First-principles data

Within DFT-HSE06, La4BiAs2Te in P2/m is found to have a bulk modulus B of 63 GPa.